Computed values

alpha-quartz SiO2 in P3221, S on O's site next to Zr on Si's site, net spin 1 μB at charge +3 and 0 μB at charge +2, in a metastable form at charge +2 by r²SCAN (remark: it has rearranged away from the named sites; an unsure charge correction; this method missed its lab check) => (2+/3+) triple donor level above the valence band 0.26 eV, (2+/3+) triple donor level below the conduction band 6.35 eV